Simulation summary

formula; case; theory; remark; result
reaction Rh(acac)(cod)* → Rh(cod)* + acac* on Rh(211) precovered with 7.9 NH per nm²; 1.78 nm² cell, acac: acetylacetonate, cod: 1,5-cyclooctadiene; optB88-vdW//rev-vdW-DF2; the same calculation in rev-vdW-DF2 missed its lab check on clean surfaces' barriers; activation barrier from the adsorbed reactant 0.98 eV
acetylacetone (enol) adsorbed on α-cristobalite SiO2(101) with 4.9 Cl per nm²; coverage 0.61 per nm², intact; r2SCAN+rVV10; not checked against measurements; adsorption energy (negative if bound) -0.48 eV
protonolysis reaction MoCl4(g) + PH3(g) → Mo(PH2)Cl3(g) + HCl(g); -; ωB97X-D3(BJ); -; "reaction entropy at 298 K and 1 bar 14.4 J/(mol K); zero-point contribution to the reaction enthalpy -3.4 kJ/mol"
amorphous In-Ga oxide (In:Ga = 1:1); "Ga atom (bonded to 4 O; 3.00 Å from the defect) at interstitial H (charge +1; as a hydroxyl; nearest metals Ga at 2.4 Å, Ga at 2.4 Å, In at 2.8 Å, In at 2.9 Å and Ga at 3.0 Å)"; r²SCAN; "not checked against measurements; a learned potential made the glass; includes a lasting rearrangement of the glass; without the cell's charged background, about 0.2 eV higher per unit of positive charge; with the core hole its sign may differ"; "initial-state Ga 1s binding-energy shift (relative to its element's mean in the defect-free film) 0.00 eV; initial-state Ga 1s binding-energy shift (relative to the same atom without the defect) 0.10 eV"
amorphous Ta2O5 with 4.7 OH groups/nm²; "O atom (in C4H10AlO; bonded to C and Al; accepting an H bond from O) of the adsorbed product of the step O-H* + AlMe2(OiPr) → O-AlMe(OiPr)* + CH4, adsorbed at an areal density of 0.79/nm²"; HSE06 ΔSCF on r2SCAN+rVV10 geometries; "its lab check passed, but had no case like this; one small patch, and a learned potential made the glass; the surface is metastable, as it has a lower form; the product may have lower forms"; "core-level O 1s binding energy (from the vacuum level of the adsorbate-free surface, calibrated to one measured line) 535.65 eV; core-level O 1s binding-energy shift (relative to the substrate's own line) 0.33 eV"
bare m-HfO2(001) surface; C atom (bonded to H, O and 2 C) of intact adsorbed iPrOH, adsorbed at an areal density of 0.95/nm²; HSE06 ΔSCF on r2SCAN+rVV10 geometries; "not checked against measurements; the surface is metastable, as it has a lower form; at best metastable, as a reacted form is lower; a bond of the surface opens"; core-level C 1s binding-energy shift (relative to C bonded to H, O and 2 C in gaseous iPrOH) 0.47 eV
AlN(0001) with 75% F coverage relative to the top-layer Al sites; "surface Al atom (bonded to 3 N, and to N of the adsorbate; 1.7 Å below the adsorbate-free surface's top heavy atom) beside intact adsorbed HNMe2, adsorbed at an areal density of 1.00/nm²"; r2SCAN ΔSCF on r2SCAN+rVV10 geometries; "its lab check passed, but had no case like this; the slab has an unscreened polarization field; the slab's own field lowers the top's lines by roughly 0.55 eV against the substrate's; its calibration, in a metal, may not carry over; a bond of the surface opens"; core-level Al 2p3/2 binding energy (from the vacuum level of the adsorbate-free surface, calibrated to one measured line) 80.14 eV
interstitial nitrogen just below the molybdenum (100) surface; 1.3 N atoms/nm², lowest-energy site within 2.15 Å below the surface; RPBE on rescaled rev-vdW-DF2 geometries; "the same calculation in rev-vdW-DF2 missed its lab check on pure metals; run without spin, though it may be magnetic; reference state: run without spin, though it may be magnetic"; energy relative to N on the surface 2.09 eV